compound	symmetry	case	functional	remark	result	experimental value
Sn5S6Se4	-	atomically thin sheet	HSE06 hybrid DFT	-	electron affinity χ 4.99 eV	-
Pb4S3Se(010)	P2_1/m, no. 11	6.3 Å slab	r2SCAN meta-GGA	-	VBM depth below vacuum 4.68 eV	-
Na3AlF6	P2_1/c, no. 14	-	DD-r²SCANH	-	calculated largest Eg near the Fermi energy 13.74 eV; calculated electronic gap between occupied and empty levels 13.74 eV	-
V8Pt(101)	I4/mmm, no. 139	5.7 Å slab	r2SCAN meta-GGA	-	γ_surf 2.90 J/m^2	-
Hf6Ta4Ga5Ge	C2, no. 5	pair in the middle configuration	N12	doubtful: it includes the strain energy of another functional's geometry	pair interaction energy E_int (negative values indicate attraction) 0.026 eV	-
USb	Fm-3m, no. 225	-	optB88-vdW	-	average DOS within approximately ±0.4 eV of the Fermi level 3.119 states/eV per atom; spin polarisation in the vicinity of the Fermi level 81.76 %; largest atomic spin magnetic moment 2.381 μ_B	ordered moment = 2.82 μB (NaCl type, for U, extrapolated to 0 K, neutron diffraction)
Ba2Pt3	Cmce	(110) surface, 7.3 Å film	r²SCAN+D3(BJ)	-	workfunction 2.88 eV	-
B19 WIr(110)	Pmma, no. 51	5.9 Å slab	r²SCAN+SOC	-	average DOS within approximately ±0.2 eV of the Fermi level 0.829 states/eV per atom	-
KScS2(11-20)	R-3m, no. 166	3.8 Å slab	HISS	doubtful: it includes the strain energy of another functional's geometry	γ_surf 0.43 J/m^2	-
TaW3N4	P-6m2, no. 187	-	HSE06 hybrid DFT	doubtful: it includes the strain energy of another functional's geometry	E_form -0.31 eV per atom	-
K2MnI5(100)	I4mm, no. 107	4.2 Å slab	HSE06 hybrid DFT	-	calculated energy band gap 0.94 eV	-
CaRhGe3	I4mm	Mg substituting for Ca, 1 in 5	DFT (PBEsol)	-	average DOS within approximately ±0.4 eV of the Fermi level 0.374 states/eV per atom	-
Zr2SbP(11-20)	P6_3/mmc, no. 194	7.6 Å slab	DFT (PBEsol)	-	workfunction 4.04 eV	-
Ti6W3Co2Ni	Cmmm, no. 65	-	vdW-DF2	-	calculated energy band gap 0.00 eV	-
Se(111)	Pm-3m, no. 221	12.9 Å slab	WC	doubtful	average DOS within approximately ±0.2 eV of the Fermi level 0.431 states/eV per atom	-
Hg2ZnSe3	P3m1	neutral Hg vacancy (site 1 of 2), 24-atom cell, from the pure elements	HSE06 hybrid DFT	doubtful: it includes the strain energy of another functional's geometry	E_f 2.75 eV	-